Formula	System	Method	Remark	Result
a shorted capacitor of wurtzite GaN (0001) between Pt(111) electrodes	8 cation planes thick, fcc Pt strained to fit the film, abrupt single-domain model	RPBE on r2SCAN+rVV10 geometries	the same calculation in r2SCAN+rVV10 missed its lab check; includes any change in the interface's bonding	n-type SBH difference between polarization states (away from minus toward the electrode) -0.09 eV
amorphous Al2O3 with 7.2 OH per nm²	reaction Mo(MeCp)(CO)2(NO) → Mo(MeCp)(CO)(NO)* + CO (Mo(MeCp)(CO)2(NO) = dicarbonyl(methylcyclopentadienyl)(nitrosyl)molybdenum) at a full inhibitor layer of aniline (bound by aniline + OH* → C6H6N* + H2O; 4.5 per nm²), less one molecule per cell,, 1.11 nm² cell, gas at 10 Pa	transition-state theory on optB88-vdW//r2SCAN+rVV10	not checked against measurements; a higher saddle may lie on the way; from a constrained structure, not a true saddle; one patch of a glass that a learned potential made; the constraint may raise the top; the slab has a lower form; the true top may be higher; with estimated vibrations	log10 of the rate constant from the adsorbed state in s⁻¹ at 250 °C -24.5
first transition state in the aqueous cleavage of the Si-N bond of Si(NH2)3-NH2 (a cluster model of silicon nitride) by water (helped by H2PO4⁻)	3 further explicit waters, etchant at 1 mol/L, associative path; at this point: Si-O forms	ωB97M-V/SMD//B3LYP-D4	-	Wiberg bond index (WBI) for the Si-N bond to the departing group 0.52; charge of the central Si in Knizia's intrinsic atomic orbital scheme 1.73 e; intrinsic atomic orbital (IAO) charge of the departing nitrogen -0.78 e; Wiberg index for the partially formed Si-O bond 0.22
clean Cu(111) surface	tetrakis(dimethylamido)hafnium adsorbed on a full inhibitor layer of diethyl sulfide (bound by Et2S → C4H9S* + ½ H2; 2.7 per nm²), 1.48 nm² cell	r2SCAN+rVV10	-	d_min(Hf_molecule–H_inhibitor) 3.20 angstrom; Hf height of the precursor above the pristine layer's top heavy atom 3.5 angstrom; net QTAIM (Bader) charge of the adsorbed species 0.02 e